First-principles data

* Nb14VSn (P4/mmm), neutral Nb vacancy (site 1 of 5), 32-atom cell: r2SCAN+SOC mean density of states in a window of roughly ±0.4 eV centred on EF 1.114 states/eV per atom